TASK gives a regular Si-Si bond with added F near the interface of SiO2 on Si(001) (at a depth of 0.2 Å in amorphous SiO2 from interface 2) (remark: one site in one model; a metastable level in HSE06; the passivant doesn't stay bonded at the defect; the same calculation in HSE06 missed its lab check) a transition level above valence band of Si (+1/0) of 0.67 eV and a transition level above valence band of Si (0/-1) of 0.19 eV.